- MgO [Fm-3m], Hg on Mg's site, charge +1, spin 1/2, about D4h symmetry, nucleus: O with 5 Mg at 2.09 to 2.17 Å and 1 Hg at 2.17 Å, 2.17 Å from the atom with the most spin, mean of 4 alike: r2SCAN on HSE06 geometries (remark: in a test radical the isotropic part was over 25% off the all-electron value) ¹⁷O Fermi contact term -44.6 MHz, anisotropic ¹⁷O hyperfine coupling constant b (A∥ = a + 2b) -29.5 MHz
- freestanding 1T-ZrS2 monolayer with one N adatom: rev-vdW-DF2 (remark: the same atoms are lower as another defect; not checked against measurements) defect formation energy in the neutral charge state, with the chemical potential set by N2 gas 2.83 eV
- am-Ga2O3, Ga atom (bonded to 4 O and 1 H; to 4 O without the defect; 1.78 Å from the defect) at interstitial H (charge -1; as H on metal; nearest metals Ga at 1.6 Å, Ga at 1.8 Å, Ga at 2.8 Å, Ga at 2.9 Å and Ga at 3.0 Å): HSE06 on r2SCAN geometries (remark: such values missed their lab check; a learned potential made the glass; usually not the lowest form at this charge) ⁷¹Ga quadrupole coupling constant (C_Q) -21.7 MHz
- antipolar orthorhombic (Pbca) ZrO2 doped with 12.5 cat.% Sc, charge-compensated by oxygen vacancies on 3.12% of the O sites, clamped to the polar phase's (001) plane at 0% biaxial strain, in its own lowest orientation, one quasi-random Zr28Sc4O62 cell: r2SCAN+rVV10 (remark: not checked against measurements) energy above the polar Pca2_1 film -3.0 meV per formula unit
- CHCCHCHCHCCH* + O* → CHCCHCHCHCC* + OH* on Rh(100): r2SCAN+rVV10//rev-vdW-DF2 (remark: the same calculation in rev-vdW-DF2 missed its lab check) activation barrier with respect to the separately adsorbed reactants 1.45 eV
- (101) surface of α-cristobalite SiO2 with 4.9 Q³ silanols/nm², band of the antisymmetric Si-C stretch of CH3 bonded to Si (mixed with the rock of CH3 bonded to Si; skeletal bend at Si bonded to two C and two O; one mode per cell) at the reacting site after the step O-H* + SiMe3(OEt) → O-SiMe2(OEt)* + CH4, 1.6 nm² cell: DFT-PBEsol (remark: not checked against measurements; the product may have lower forms) out-of-plane IR intensity per cell 9.9 km/mol
- wurtzite zinc oxide [#186], aluminum-on-zinc substitution adjacent to a silver-on-zinc substitution, charge 0, C1 symmetry, local vibrational mode: the 5th highest of 8, mostly of atoms other than the defect's Al, in a phonon gap: DFT-r2SCAN (remark: its lab check passed, but had no case like this) harmonic vibrational frequency 342 cm-1, ω_harm (¹⁶O→¹⁸O, one O at 1.75 Å from defect Al) 336 cm-1
- amorphous indium-gallium oxide (2:1 In:Ga), In atom (bonded to 6 O; 3.77 Å from the defect) at an O vacancy holding two H (charge +2; as one H on metal and a hydroxyl; the missing O was bonded to 1 In and 2 Ga; nearest metals Ga at 2.0 Å, Ga at 2.1 Å, In at 2.4 Å, In at 3.0 Å and Ga at 3.7 Å): DFT-r2SCAN (remark: not checked against measurements; a learned potential made the glass; without the cell's charged background, about 0.2 eV higher per unit of positive charge; with the core hole its sign may differ) initial-state indium 1s core-electron binding energy minus its mean value in the film without defects 0.72 eV, initial-state contribution to the In 1s binding energy shift, referenced to the same atom with no defect present 0.14 eV
- amorphous Ga-Zn oxide (Ga:Zn = 2:1), Ga atom (bonded to 4 O; to 5 O without the defect; 2.50 Å from the defect) at an O vacancy with one H 2.3 Å away (charge -1; as H on metal; the missing O was bonded to 2 Ga and 1 Zn; the metals nearest to the vacant site are Zn at 1.2 Å, Ga at 1.7 Å, Ga at 2.5 Å, Ga at 3.0 Å and Ga at 3.1 Å): DFT-r2SCAN (remark: such values missed their lab check; a learned potential made the glass; metals trap two of the electrons) ⁷¹Ga quadrupole coupling constant (C_Q) 8.8 MHz, EFG asymmetry parameter η 0.87
- Ga DB (As_2O back-bonded) near Al2O3/In0.5Ga0.5As(001) with cation termination, 0.5 Å into the In0.5Ga0.5As from interface 1, the upper cation-terminated (001) face of In0.5Ga0.5As against Al2O3, total charge 0, reaction: among the atoms of Ga• + NH3, a step that breaks N-H and forms Ga-H and Al-O: HISS + transition-state theory with a kT/h prefactor (remark: one path at one site in one model; a more direct path may be much lower; an end point may not be fully relaxed; not checked against measurements) log10(k_forward [s⁻¹]), ZPE included, at 125 °C -7.5, log10(k_forward [s⁻¹]), ZPE included, at 400 °C 1.0
- titanium nitride (TiN) [#225], rhodium-on-titanium substitution: DFT-r2SCAN (remark: not checked against measurements) Rh impurity formation energy, referenced to bulk Rh and bulk Ti 5.73 eV
- a single Co adatom on bare rutile TiO2(110): transition-state theory on PBEsol with r2SCAN+rVV10's prefactor (remark: the same calculation in r2SCAN+rVV10 missed its lab check on barriers; the adatom is metastable, as it's lower once it enters or rearranges the surface; depends on the slab's thickness) adatom hop rate per path along the easy diffusion direction at 25 °C 200 s⁻¹, adatom hop rate per path along the easy diffusion direction at 100 °C 24000 s⁻¹, adatom hop rate per path along the easy diffusion direction at 250 °C 5.5e+06 s⁻¹, adatom hop rate per path along the easy diffusion direction at 400 °C 1.1e+08 s⁻¹